Computed values

CuSnO(AsO4) in No. 15 by r²SCAN => Drude plasma frequency 0.57 eV, root-mean-square Fermi velocity 1.34 ×10⁵ m/s, ρ0λ product 294 ×10⁻¹⁶ Ω m², minimum unscreened plasma frequency 0.50 eV, max. plasma freq. 0.64 eV, ρλ product along the best axis 211 ×10⁻¹⁶ Ω m²
Mg2ZrNb3N6 in C2/m by r²SCAN => Drude plasma frequency 3.47 eV, root-mean-square Fermi velocity 4.05 ×10⁵ m/s, ρ0λ product 18.2 ×10⁻¹⁶ Ω m², minimum unscreened plasma frequency 2.47 eV, max. plasma freq. 4.27 eV, ρλ product along the best axis 12.8 ×10⁻¹⁶ Ω m²
LaYAu2Bi4 in No. 99 by r²SCAN+rVV10 => Drude plasma frequency 4.37 eV, root-mean-square Fermi velocity 7.69 ×10⁵ m/s, ρ0λ product 22.7 ×10⁻¹⁶ Ω m², minimum unscreened plasma frequency 2.99 eV, max. plasma freq. 4.92 eV, ρλ product along the best axis 19.3 ×10⁻¹⁶ Ω m²
CaZrAs in No. 129 by r²SCAN => Drude plasma frequency 2.92 eV, root-mean-square Fermi velocity 5.63 ×10⁵ m/s, ρ0λ product 32.8 ×10⁻¹⁶ Ω m², minimum unscreened plasma frequency 0.58 eV, max. plasma freq. 3.56 eV, ρλ product along the best axis 22.2 ×10⁻¹⁶ Ω m²
La4Ir2Pt in I-42d by r²SCAN => Drude plasma frequency 1.43 eV, root-mean-square Fermi velocity 4.10 ×10⁵ m/s, ρ0λ product 108 ×10⁻¹⁶ Ω m², minimum unscreened plasma frequency 1.34 eV, max. plasma freq. 1.48 eV, ρλ product along the best axis 103 ×10⁻¹⁶ Ω m²
Hf2TaGe6 in C222 by r²SCAN => Drude plasma frequency 4.66 eV, root-mean-square Fermi velocity 7.37 ×10⁵ m/s, ρ0λ product 17.6 ×10⁻¹⁶ Ω m², minimum unscreened plasma frequency 4.40 eV, max. plasma freq. 4.80 eV, ρλ product along the best axis 16.2 ×10⁻¹⁶ Ω m²
Y4BiTe2Se in No. 10 by r²SCAN+rVV10 => Drude plasma frequency 3.41 eV, root-mean-square Fermi velocity 5.47 ×10⁵ m/s, ρ0λ product 24.6 ×10⁻¹⁶ Ω m², minimum unscreened plasma frequency 2.99 eV, max. plasma freq. 3.63 eV, ρλ product along the best axis 21.6 ×10⁻¹⁶ Ω m²
LaPdAl in No. 62 by r²SCAN => Drude plasma frequency 2.39 eV, root-mean-square Fermi velocity 3.86 ×10⁵ m/s, ρ0λ product 36.2 ×10⁻¹⁶ Ω m², minimum unscreened plasma frequency 1.97 eV, max. plasma freq. 2.74 eV, ρλ product along the best axis 30.3 ×10⁻¹⁶ Ω m²
V5GaB2 in I4/mcm by r²SCAN => Drude plasma frequency 2.44 eV, root-mean-square Fermi velocity 2.40 ×10⁵ m/s, ρ0λ product 20.8 ×10⁻¹⁶ Ω m², minimum unscreened plasma frequency 2.16 eV, max. plasma freq. 2.57 eV, ρλ product along the best axis 19.2 ×10⁻¹⁶ Ω m²
ScCr4Al8 in No. 139 by r²SCAN => Drude plasma frequency 2.23 eV, root-mean-square Fermi velocity 2.98 ×10⁵ m/s, ρ0λ product 31.5 ×10⁻¹⁶ Ω m², minimum unscreened plasma frequency 1.59 eV, max. plasma freq. 2.49 eV, ρλ product along the best axis 25.5 ×10⁻¹⁶ Ω m²
Y3NiAg2In3 in No. 189 by r²SCAN => Drude plasma frequency 3.60 eV, root-mean-square Fermi velocity 4.42 ×10⁵ m/s, ρ0λ product 17.9 ×10⁻¹⁶ Ω m², minimum unscreened plasma frequency 2.66 eV, max. plasma freq. 4.98 eV, ρλ product along the best axis 9.42 ×10⁻¹⁶ Ω m²
Mg2Pd2In in No. 43 by r²SCAN => Drude plasma frequency 4.60 eV, root-mean-square Fermi velocity 6.48 ×10⁵ m/s, ρ0λ product 16.1 ×10⁻¹⁶ Ω m², minimum unscreened plasma frequency 3.97 eV, max. plasma freq. 5.19 eV, ρλ product along the best axis 13.8 ×10⁻¹⁶ Ω m²
Ni6GaSi in No. 123 by r²SCAN => Drude plasma frequency 2.65 eV, root-mean-square Fermi velocity 2.05 ×10⁵ m/s, ρ0λ product 17.1 ×10⁻¹⁶ Ω m², minimum unscreened plasma frequency 2.55 eV, max. plasma freq. 2.69 eV, ρλ product along the best axis 16.7 ×10⁻¹⁶ Ω m²
Li3SmBi2 in No. 164 by r²SCAN => Drude plasma frequency 0.52 eV, root-mean-square Fermi velocity 3.08 ×10⁵ m/s, ρ0λ product 604 ×10⁻¹⁶ Ω m², minimum unscreened plasma frequency 0.42 eV, max. plasma freq. 0.69 eV, ρλ product along the best axis 414 ×10⁻¹⁶ Ω m²
Ni2FeSe4 in No. 12 by r²SCAN => Drude plasma frequency 3.02 eV, root-mean-square Fermi velocity 3.75 ×10⁵ m/s, ρ0λ product 22.5 ×10⁻¹⁶ Ω m², minimum unscreened plasma frequency 2.36 eV, max. plasma freq. 3.60 eV, ρλ product along the best axis 17.1 ×10⁻¹⁶ Ω m²
ScCuZn3 in No. 11 by r²SCAN => Drude plasma frequency 4.46 eV, root-mean-square Fermi velocity 5.40 ×10⁵ m/s, ρ0λ product 14.6 ×10⁻¹⁶ Ω m², minimum unscreened plasma frequency 4.14 eV, max. plasma freq. 4.76 eV, ρλ product along the best axis 13.1 ×10⁻¹⁶ Ω m²
LaVN2 in C2 by r²SCAN => Drude plasma frequency 1.67 eV, root-mean-square Fermi velocity 2.59 ×10⁵ m/s, ρ0λ product 50.1 ×10⁻¹⁶ Ω m², minimum unscreened plasma frequency 0.88 eV, max. plasma freq. 2.22 eV, ρλ product along the best axis 29.5 ×10⁻¹⁶ Ω m²
NaNp2F8 in No. 12 by r²SCAN+U => Drude plasma frequency 0.38 eV, root-mean-square Fermi velocity 0.27 ×10⁵ m/s, ρ0λ product 99.9 ×10⁻¹⁶ Ω m², minimum unscreened plasma frequency 0.16 eV, max. plasma freq. 0.49 eV, ρλ product along the best axis 61.8 ×10⁻¹⁶ Ω m²
MoMnFe4 in No. 216 by r²SCAN => Drude plasma frequency 3.57 eV, root-mean-square Fermi velocity 3.01 ×10⁵ m/s, ρ0λ product 12.1 ×10⁻¹⁶ Ω m², current spin polarization -3 %
Ag5Au2Al in No. 55 by r²SCAN => Drude plasma frequency 6.78 eV, root-mean-square Fermi velocity 11.2 ×10⁵ m/s, ρ0λ product 12.5 ×10⁻¹⁶ Ω m², minimum unscreened plasma frequency 6.29 eV, max. plasma freq. 7.35 eV, ρλ product along the best axis 10.7 ×10⁻¹⁶ Ω m²
NaHg6Tl in No. 123 by r²SCAN => Drude plasma frequency 4.81 eV, root-mean-square Fermi velocity 8.84 ×10⁵ m/s, ρ0λ product 20.2 ×10⁻¹⁶ Ω m², minimum unscreened plasma frequency 4.61 eV, max. plasma freq. 5.18 eV, ρλ product along the best axis 18.0 ×10⁻¹⁶ Ω m²
Th3Al2C2 in No. 139 by r²SCAN => Drude plasma frequency 2.56 eV, root-mean-square Fermi velocity 4.44 ×10⁵ m/s, ρ0λ product 35.1 ×10⁻¹⁶ Ω m², minimum unscreened plasma frequency 2.12 eV, max. plasma freq. 2.75 eV, ρλ product along the best axis 31.2 ×10⁻¹⁶ Ω m²
CeAgSi2 in No. 63 by r²SCAN => Drude plasma frequency 2.37 eV, root-mean-square Fermi velocity 3.20 ×10⁵ m/s, ρ0λ product 31.7 ×10⁻¹⁶ Ω m², minimum unscreened plasma frequency 2.18 eV, max. plasma freq. 2.64 eV, ρλ product along the best axis 26.1 ×10⁻¹⁶ Ω m²
La2Pd4Sb3P in No. 115 by r²SCAN => Drude plasma frequency 3.71 eV, root-mean-square Fermi velocity 6.31 ×10⁵ m/s, ρ0λ product 23.1 ×10⁻¹⁶ Ω m², minimum unscreened plasma frequency 2.49 eV, max. plasma freq. 4.20 eV, ρλ product along the best axis 18.0 ×10⁻¹⁶ Ω m²